DFT results

When Y$_{3}$CuIn$_{2}$Al$_{3}$ (P$\bar{6}$2m, No. 189) is calculated with PBEsol, the compression modulus is 79 GPa.
We ran PET-OMat-S (machine-learned potential) on SrCaCd$_{2}$ (Amm2, No. 38) and found that its compression modulus is 21 GPa.
We ran r2SCAN on ZrSiN$_{2}$O (Cc, No. 9) and found that its compression modulus is 131 GPa.
When MgCuAl (I4mm, No. 107) is calculated with HSE06, the compression modulus is 73 GPa.
When Al$_{4}$PAs$_{2}$Sb (R3m, No. 160) is calculated with PET-OMAD-S (machine-learned potential), the compression modulus is 65 GPa.
We ran PET-OMAD-S (machine-learned potential) on Zn3Be3Se5Te (P3m1) and found that its compression modulus is 66 GPa.
We ran PET-OMAD-S (machine-learned potential) on Ru$_{2}$AlGa (P4/mmm, No. 123) and found that its compression modulus is 207 GPa.
When TiCuGe (P$\bar{6}$2m, No. 189) is calculated with PET-MAD-S 1.6 (machine-learned potential), the compression modulus is 132 GPa.
We ran PET-OMat-S (machine-learned potential) on Pd4CuGaP (P4/mmm) and found that its compression modulus is 156 GPa.
We ran rVV10 on Hf$_{2}$PtSe$_{6}$ (R$\bar{3}$, No. 148) and found that its compression modulus is 34 GPa.
We ran MACE-MPA-0 (machine-learned potential) on CuHg$_{2}$AlTe$_{4}$ (Cm, No. 8) and found that its compression modulus is 38 GPa.
When K$_{4}$OCl$_{2}$ (I4/mmm, No. 139) is calculated with N12, the compression modulus is 17 GPa.